ZrNiGe [Pnma], (101) surface, ending in Ge over Zr
functional: DFT (r2SCAN)
azimuthally averaged tensile surface stress: -1.1 N/m

rock-salt ScSe [Fm-3m], (111) surface, ending in half a plane of Sc over Se
functional: DFT (r2SCAN)
azimuthally averaged tensile surface stress: 0.0 N/m

(100) orthorhombic LaPd2Ge surface [Pnma, #62], La-terminated, with Ge beneath
functional: DFT (r2SCAN)
azimuthally averaged tensile surface stress: 1.6 N/m

(201) tetragonal Y2Cu2In surface [P4/mbm, #127], Cu-terminated, with Y beneath
functional: DFT (r2SCAN)
azimuthally averaged tensile surface stress: 0.8 N/m